First-principles data

Calculations on a Si vacancy near the heterointerface of Si0.75Ge0.25 coherently grown on Si(001) (3.4 Å into the Si0.75Ge0.25 from interface 1) with HSE06 (remark: one site in one model; a nearby site is lower; a lower state of another sort isn't counted; this method missed its lab check) yield an ε(0/-2) − E_VBM, Si0.75Ge0.25 of 0.39 eV. With HSE06, we obtain for a regular Si-Si bond with added H and F near the interface of SiO2 on Si0.75Ge0.25(001) strained to Si (1.6 Å into the Si0.75Ge0.25 from interface 1) (remark: one site in one model; one charge is only metastable; its depth differs with its charge; this method missed its lab check) an ε(+1/0) − E_VBM, Si0.75Ge0.25 of -0.53 eV. With HSE06, we obtain for interstitial Ge near the interface of HfO2/SiO2 on Si0.75Ge0.25(001) strained to Si (1.4 Å into the amorphous SiO2 from interface 4, the lower (001) face of Si0.75Ge0.25 against SiO2, bonded to 3 O at charge +2, bonded to 1 H + 1 O + 2 Si at charge 0) (remark: one site in one model; a metastable level; its depth differs with its charge; this method missed its lab check) an ε(+2/+1) − E_VBM, Si0.75Ge0.25 of 0.09 eV, a (+2/+1) charge transition level below the CBM of Si0.75Ge0.25 of 0.82 eV, a Fermi level above the amorphous HfO2 VBM at which charge states +2 and +1 have equal formation energy of 3.60 eV, an EC − Et (+2/+1, a-HfO2) of 1.96 eV, a Fermi level above the amorphous SiO2 VBM at which charge states +2 and +1 have equal formation energy of 4.19 eV and an EC − Et (+2/+1, a-SiO2) of 3.29 eV.